Calculations on single Fe adatom on a free-standing h-BN monolayer containing a divacancy (activated state for permeation through the membrane) with r²SCAN+rVV10 yield an out-of-plane distance from the center plane of the sheet of 0.00 angstrom, a Fe Bader charge of 1.04 e, a Hirshfeld spin population of Fe, N↑ − N↓ of 3.38 μ_B, a total magnetic moment of 4 μ_B, a nearest-neighbor Fe–N distance of 1.85 angstrom and a nearest-neighbor Fe–B distance of 2.11 angstrom.
With scalar-relativistic r²SCAN, we obtain for an isolated pair of neutral In and La atoms (lowest electronic state found, classical scattering by the repulsive part of the potential, La striking In at rest, by laboratory energy) (remark: not checked against measurements) a nuclear contribution to the stopping cross section at 221 eV of 642 eV Å², a nuclear contribution to the stopping cross section at 663 eV of 1200 eV Å², a nuclear contribution to the stopping cross section at 2210 eV of 2280 eV Å² and a nuclear contribution to the stopping cross section at 6629 eV of 3680 eV Å².
Calculations on an O atom (bonded to 1 Al at 1.73 Å and 2 In at 2.16 to 2.23 Å; 0.2 Å into the amorphous Al2O3 from the interface) in a stack of amorphous Al2O3 on bixbyite In2O3(001) with HSE06 ΔSCF (remark: atoms' shifts narrowly missed their lab check; one small model of the interface; includes this model's interface dipole) yield a core-level O 1s binding-energy shift (relative to the mean line inside the bixbyite In2O3) of -0.25 eV.
With harmonic transition-state theory on RPBE//rev-vdW-DF2, we obtain for the reaction HI* + O* → OH* + I* on Al-terminated γ-TiAl(110) (remark: a lower minimum than the products' lies just after the saddle) a log10(k$_{rev}$/s⁻¹) at 300 °C, per site at unit coverages of 7.4.